Simulation summary

Within r2SCAN, the 13 non-hydroxyl O atoms (those within 4 Å of the defect) at interstitial H (charge -1; as a hydroxyl; nearest metals Zn at 2.3 Å, In at 2.4 Å, Zn at 2.4 Å, Zn at 2.5 Å and Zn at 2.8 Å) in amorphous InGaZnO4 (remark: not checked against measurements; a learned potential made the glass; it may ionize in a larger cell; metals trap two of the electrons, and in HSE06 such forms are almost never as stable as charge +1; includes a lasting rearrangement of the glass; without the cell's charged background, about 0.2 eV higher per unit of positive charge) is found to have a mean initial-state O 1s binding-energy shift (relative to the same atoms without the defect) of 0.12 eV. Se on O's site in alpha-quartz SiO2 (P3221) (in the growth that favours it most, with chemical potentials relative to the elements of -0.77 eV for Se and -4.53 eV for O) was studied in r2SCAN with HSE06 band edges (remark: not converged with the cell's size; not checked against measurements), where its formation energy with Fermi level at valence band top (charge +1) equals -0.87 eV, its formation energy with Fermi level at valence band top (charge 0) equals 1.31 eV, its formation energy with Fermi level at valence band top (charge -1) equals 9.40 eV, its formation energy with Fermi level at valence band top (charge -2) equals 16.62 eV and its formation energy with Fermi level in mid gap equals 1.31 eV.